DFT results

Ir (Fm-3m), Cu randomly substituted for Ir, defect-to-lattice-site ratio 5.8:100 | PBEsol | atomic RMSD from ideal lattice sites 0.02 Å | maximum principal strain of any cell against the equal-volume ideal crystal, uncertainty up to 2 percentage points 0.0 %